{"compound": "MgCd2HgTe4", "space_group": "P-42m, No. 111", "system": "at a pressure of 4 GPa", "method": "DFT-HSE06", "minimum optical phonon frequency ω_min at the Γ point (imaginary modes negative) [cm⁻¹]": 14.93}
{"compound": "Cu4ZnAl", "space_group": "C2/m", "system": "-1.5% biaxial strain in the (100) plane", "method": "DFT-r2SCAN", "remark": "doubtful: it relaxed to a cell whose proportions differ from the given one's by over 8%", "minimum optical phonon frequency ω_min at the Γ point (imaginary modes negative) [cm⁻¹]": 106.5}
{"compound": "GaB3Sb2As2", "space_group": "Cm, No. 8", "system": "-1% uniaxial strain parallel to [010]", "method": "DFT-r2SCAN", "remark": "doubtful: differences from other cells or methods may come from unequal k-meshes, smearings or other settings", "minimum optical phonon frequency ω_min at the Γ point (imaginary modes negative) [cm⁻¹]": 40.99}
{"compound": "cubic caesium tantalate", "method": "DFT-r2SCAN", "remark": "doubtful", "minimum optical phonon frequency ω_min at the Γ point (imaginary modes negative) [cm⁻¹]": -276.9}
{"compound": "Ti2Fe3P2", "space_group": "R3m, No. 160", "method": "DFT-r2SCAN", "minimum optical phonon frequency ω_min at the Γ point (imaginary modes negative) [cm⁻¹]": 195.7}
{"compound": "SrZn2In", "space_group": "F-43m, No. 216", "system": "in the SrMg2In lattice", "method": "DFT (LDA)", "minimum optical phonon frequency ω_min at the Γ point (imaginary modes negative) [cm⁻¹]": 27.48}
{"compound": "CrB-type molybdenum monoboride", "system": "+3.6% (100) biaxial strain", "method": "DFT-HSE06", "minimum optical phonon frequency ω_min at the Γ point (imaginary modes negative) [cm⁻¹]": 179.5}
{"compound": "InGa2N2As", "space_group": "Imm2, No. 44", "system": "-0.75% (001) biaxial strain", "method": "MACE-MPA-0 (machine-learned potential)", "remark": "doubtful: it relaxed to a cell whose proportions differ from the given one's by over 8%", "minimum optical phonon frequency ω_min at the Γ point (imaginary modes negative) [cm⁻¹]": 61.02}